Computed values

Formula	Space group	Method	Result
Mg3HfZr2Ir3Al3	Imm2	GGA-PBEsol	modulus of rigidity (Hill average) 65.32 GPa; Hill Young's modulus E_H 171.3 GPa; highest Γ-point phonon frequency of the simulation cell 366.9 cm⁻¹; alloy formation enthalpy from the F-43m parent compounds MgZrIrAl and MgHfIrAl -0.187 meV per atom; Poisson's ratio ν_H in the Hill approximation 0.311; longitudinal acoustic velocity (polycrystalline average) 5.070 km/s
Nb6IrAl	Pm-3	PET-OMat-S (machine-learned potential)	modulus of rigidity (Hill average) 78.49 GPa; Hill Young's modulus E_H 205.1 GPa; elastic constant C11 319.4 GPa; elastic constant C12 105.7 GPa; elastic constant C44 63.72 GPa; Poisson's ratio ν_H in the Hill approximation 0.307
W2RuPt	Cmmm	PET-OMAD-S (machine-learned potential)	modulus of rigidity (Hill average) 151.5 GPa; Hill Young's modulus E_H 390.5 GPa; Poisson's ratio ν_H in the Hill approximation 0.288; longitudinal acoustic velocity (polycrystalline average) 5.232 km/s; transverse elastic wave velocity in the polycrystal 2.852 km/s; Debye temperature from elastic constants 385.8 K
Zr2GaC	P6_3/mmc	PET-OMat-S (machine-learned potential)	modulus of rigidity (Hill average) 70.56 GPa; Hill Young's modulus E_H 174.1 GPa; total energy with respect to the R3m structure -16.01 meV per atom; Poisson's ratio ν_H in the Hill approximation 0.233; longitudinal acoustic velocity (polycrystalline average) 5.625 km/s; transverse elastic wave velocity in the polycrystal 3.317 km/s